Computed values

r2SCAN+rVV10 gives Rb2MgGeTe4 (C2) a formation enthalpy of -0.82 eV atom⁻¹.

r2SCAN predicts that the (10-13) surface of Ti4CAs3 (P63/mmc) has a surface energy σ of 1.47 J m⁻².